At the r²SCAN level, a neutral Hf-on-Fe antisite defect ($\mathrm{Hf_{Fe}}$) in MnFeHfSi$_{2}$ (I$\bar{4}$m2) (25-atom cell) shows an average outward relaxation of the first-neighbor shell around the defect of 0.156 angstrom and a maximum host-atom displacement of 0.156 angstrom.

At the r²SCAN level, a neutral vacant Ge site ($\mathrm{Va_{Ge}}$) (site 2 of 4) in SnSi$_{7}$Ge$_{8}$ (P3m1) (32-atom cell) shows an average outward relaxation of the first-neighbor shell around the defect of -0.037 angstrom and a maximum host-atom displacement of 0.296 angstrom.

According to r²SCAN, a neutral vacant Mn site ($\mathrm{Va_{Mn}}$) in HfMnInS$_{3}$ (Cmcm) (36-atom cell) (remark: not the ground state) has an average outward relaxation of the first-neighbor shell around the defect of -0.005 angstrom and a maximum host-atom displacement of 0.280 angstrom.

At the r²SCAN level, a neutral Pt vacancy in PtAl4Si (P4/mmm) (24-atom cell) shows an average outward relaxation of the first-neighbor shell around the defect of -0.065 angstrom and a maximum host-atom displacement of 0.067 angstrom.

At the r²SCAN level, a neutral Ta vacancy (next to 12 Ta and 2 W) in Ta5W (Cmmm) (24-atom cell) (remark: doubtful: the result may have an error that comes from the set-up or the analysis) shows an average outward relaxation of the first-neighbor shell around the defect of -0.043 angstrom.

According to r²SCAN, a neutral vacant Si site ($\mathrm{Va_{Si}}$) (next to 4 Si) in SnSi$_{3}$ (P$\bar{4}$m2) (32-atom cell) has an average outward relaxation of the first-neighbor shell around the defect of -0.292 angstrom and a maximum host-atom displacement of 0.360 angstrom.

According to r²SCAN, a neutral Al-on-La antisite defect ($\mathrm{Al_{La}}$) in La$_{2}$Ag$_{3}$GaAl$_{4}$ (P$\bar{4}$m2) (30-atom cell) has an average outward relaxation of the first-neighbor shell around the defect of -0.011 angstrom and a maximum host-atom displacement of 0.279 angstrom.

At the r²SCAN level, a neutral vacant Zn site ($\mathrm{Va_{Zn}}$) (site 5 of 7) in MgZn$_{7}$O$_{8}$ (Cm) (32-atom cell) shows an average outward relaxation of the first-neighbor shell around the defect of 0.171 angstrom and a maximum host-atom displacement of 0.192 angstrom.

According to r²SCAN, a neutral Zn-on-Te antisite defect ($\mathrm{Zn_{Te}}$) (site 4 of 5) in Cd$_{2}$Zn$_{3}$Te$_{5}$ (R3m) (40-atom cell) has an average outward relaxation of the first-neighbor shell around the defect of 0.010 angstrom and a maximum host-atom displacement of 0.388 angstrom.

According to r²SCAN, a neutral Al-on-Sb antisite defect ($\mathrm{Al_{Sb}}$) in Y$_{6}$AlSb$_{2}$ (P$\bar{6}$2m) (27-atom cell) has an average outward relaxation of the first-neighbor shell around the defect of -0.044 angstrom and a maximum host-atom displacement of 0.085 angstrom.

At the r2SCAN+D3(BJ) level, a neutral vacant Th site ($\mathrm{Va_{Th}}$) in ThNAt (P4/nmm) (24-atom cell) shows an average outward relaxation of the first-neighbor shell around the defect of 0.176 angstrom and a maximum host-atom displacement of 0.179 angstrom.

At the r²SCAN level, a neutral vacant Ti site ($\mathrm{Va_{Ti}}$) (site 2 of 4) in Ti$_{2}$CuAl (P3m1) (32-atom cell) shows an average outward relaxation of the first-neighbor shell around the defect of -0.043 angstrom and a maximum host-atom displacement of 0.836 angstrom.

At the r²SCAN level, a neutral vacant Zn site ($\mathrm{Va_{Zn}}$) (site 2 of 3) in Pt$_{2}$Cu$_{3}$Zn$_{3}$ (Pmmm) (32-atom cell) shows an average outward relaxation of the first-neighbor shell around the defect of -0.045 angstrom and a maximum host-atom displacement of 0.125 angstrom.

According to r²SCAN, a neutral vacant Tl site ($\mathrm{Va_{Tl}}$) in RbTlC$_{2}$O$_{6}$ (R$\bar{3}$) (40-atom cell) has an average outward relaxation of the first-neighbor shell around the defect of 0.214 angstrom and a maximum host-atom displacement of 0.259 angstrom.

According to r²SCAN, a neutral vacant Sr site ($\mathrm{Va_{Sr}}$) in Sr$_{2}$PtZn$_{3}$Ga$_{4}$ (P$\bar{4}$m2) (30-atom cell) has an average outward relaxation of the first-neighbor shell around the defect of -0.042 angstrom and a maximum host-atom displacement of 0.178 angstrom.

According to r2SCAN+D3(BJ), a neutral As-on-S antisite defect ($\mathrm{As_{S}}$) (6-fold site) in Bi$_{4}$As$_{2}$S$_{3}$ (P$\bar{3}$m1) (36-atom cell) has an average outward relaxation of the first-neighbor shell around the defect of -0.010 angstrom and a maximum host-atom displacement of 0.051 angstrom.

At the r²SCAN level, a neutral vacant Te site ($\mathrm{Va_{Te}}$) (next to 4 Zn) in MgZn$_{6}$Se$_{5}$Te$_{2}$ (R3m) (42-atom cell) shows an average outward relaxation of the first-neighbor shell around the defect of -0.394 angstrom and a maximum host-atom displacement of 0.694 angstrom.

At the r2SCAN+D3(BJ) level, a neutral Sb vacancy (site 3 of 5) in Sb10Se3 (R-3m) (52-atom cell) shows an average outward relaxation of the first-neighbor shell around the defect of -0.165 angstrom and a maximum host-atom displacement of 0.538 angstrom.

At the r²SCAN level, a neutral Sr vacancy in Sr2Au3Ga6 (P31m) (33-atom cell) shows an average outward relaxation of the first-neighbor shell around the defect of -0.069 angstrom and a maximum host-atom displacement of 0.335 angstrom.

At the r²SCAN level, a neutral Au-on-Sn antisite defect ($\mathrm{Au_{Sn}}$) (next to 4 Au and 8 Pd) in Pd$_{7}$Au$_{6}$Sn$_{3}$ (P4/mmm) (32-atom cell) shows an average outward relaxation of the first-neighbor shell around the defect of -0.012 angstrom and a maximum host-atom displacement of 0.088 angstrom.

At the r²SCAN level, a neutral vacant Al site ($\mathrm{Va_{Al}}$) (next to 6 Ag and 6 Al) in Ag$_{3}$Cu$_{2}$Al$_{3}$ (P3m1) (32-atom cell) shows an average outward relaxation of the first-neighbor shell around the defect of -0.022 angstrom and a maximum host-atom displacement of 0.053 angstrom.

According to r²SCAN, a neutral Ga-on-La antisite in La3CoGa3Ge2 (P31m) (27-atom cell) has an average outward relaxation of the first-neighbor shell around the defect of -0.022 angstrom and a maximum host-atom displacement of 0.198 angstrom.

At the r²SCAN level, a neutral vacant Al site ($\mathrm{Va_{Al}}$) in AgAlSiTe$_{4}$ (I$\bar{4}$) (35-atom cell) shows an average outward relaxation of the first-neighbor shell around the defect of -0.456 angstrom and a maximum host-atom displacement of 0.875 angstrom.

According to r²SCAN, a neutral vacant La site ($\mathrm{Va_{La}}$) (site 5 of 5) in La$_{12}$In$_{3}$Al (P4/mmm) (32-atom cell) has an average outward relaxation of the first-neighbor shell around the defect of -0.052 angstrom and a maximum host-atom displacement of 0.316 angstrom.

According to r2SCAN+rVV10, a neutral vacant Te site ($\mathrm{Va_{Te}}$) (site 7 of 8) in V$_{2}$WMoTe$_{8}$ (P3m1) (48-atom cell) has an average outward relaxation of the first-neighbor shell around the defect of 0.441 angstrom and a maximum host-atom displacement of 1.700 angstrom.

At the GGA-PBEsol level, a neutral vacant Gd site ($\mathrm{Va_{Gd}}$) in Mg$_{3}$Gd (Fm$\bar{3}$m) (32-atom cell) (remark: not the ground state) shows an average outward relaxation of the first-neighbor shell around the defect of -0.263 angstrom and a maximum host-atom displacement of 0.263 angstrom.

According to r²SCAN, a neutral Y-on-Sb antisite defect ($\mathrm{Y_{Sb}}$) in YPb$_{2}$SbO$_{6}$ (C2/m) (40-atom cell) has an average outward relaxation of the first-neighbor shell around the defect of 0.214 angstrom and a maximum host-atom displacement of 0.445 angstrom.

According to r2SCAN+D3(BJ), a neutral Sn-on-Te antisite defect ($\mathrm{Sn_{Te}}$) (site 2 of 2) in Sn$_{4}$S$_{3}$Se$_{3}$Te$_{2}$ (Pm) (24-atom cell) has an average outward relaxation of the first-neighbor shell around the defect of -0.095 angstrom and a maximum host-atom displacement of 1.092 angstrom.

At the r²SCAN level, a neutral vacant Pd site ($\mathrm{Va_{Pd}}$) (site 2 of 4) in Pd$_{3}$Bi (Pmma) (32-atom cell) shows an average outward relaxation of the first-neighbor shell around the defect of -0.031 angstrom and a maximum host-atom displacement of 0.051 angstrom.

According to r²SCAN, a neutral Mg-on-Zr antisite defect ($\mathrm{Mg_{Zr}}$) in MgZrPdAg (F$\bar{4}$3m) (32-atom cell) has an average outward relaxation of the first-neighbor shell around the defect of 0.001 angstrom and a maximum host-atom displacement of 0.075 angstrom.

According to rVV10, a neutral vacant Se site ($\mathrm{Va_{Se}}$) (site 7 of 9) in Ti$_{2}$Sn$_{3}$SSe$_{9}$ (P1) (30-atom cell) has an average outward relaxation of the first-neighbor shell around the defect of 0.314 angstrom and a maximum host-atom displacement of 0.354 angstrom.

At the r²SCAN level, a neutral vacant Cd site ($\mathrm{Va_{Cd}}$) (site 3 of 6) in Mg$_{2}$Cd$_{6}$S$_{3}$Se$_{5}$ (Cm) (32-atom cell) shows an average outward relaxation of the first-neighbor shell around the defect of -0.117 angstrom and a maximum host-atom displacement of 0.286 angstrom.